With GGA-PBEsol, we obtain for InYSe2 (R3m) a formation energy per atom of -1.27 eV/atom.
Calculations on a neutral Se interstitial in TaWSe4 (P-6m2) (24-atom cell) with rev-vdW-DF2 (remark: doubtful: the cells may differ in a second way, such as a distortion that only some of them made, so their differences needn't come from the stated change) yield an electronic DOS in a window of about ±0.4 eV centered on the Fermi energy of 0.347 states/eV per atom.
With MACE-MPA-0 (machine-learned potential), we obtain for Hg substituting for Al in NiCu5Al2 (Fddd) (1 in 8) a substitution energy E_sub of 1.69 eV.
With r2SCAN meta-GGA, we obtain for the (10-10) facet of Cu3Pt3Ti2 (R32) (8.1 Å film) an electronic DOS in a window of about ±0.2 eV centered on the Fermi energy of 0.585 states/eV per atom.